Task: estimate the r2SCAN+U result for tetragonal CrMnSr2O6 [No. 123].
Answer: single-crystal elastic constant C11 349 GPa, single-crystal elastic constant C12 84.6 GPa, single-crystal elastic constant C13 129 GPa, single-crystal elastic constant C33 307 GPa, single-crystal elastic constant C44 132 GPa and single-crystal elastic constant C66 97.0 GPa

Q: What does r2SCAN+rVV10 give for monoclinic NaCSO3Cl3·H2O [No. 14]?
A: The single-crystal elastic constant C11 is 23.9 GPa, the single-crystal elastic constant C12 is 10.7 GPa, the single-crystal elastic constant C13 is 11.4 GPa, the single-crystal elastic constant C22 is 42.8 GPa, the single-crystal elastic constant C23 is 13.9 GPa and the single-crystal elastic constant C33 is 26.4 GPa.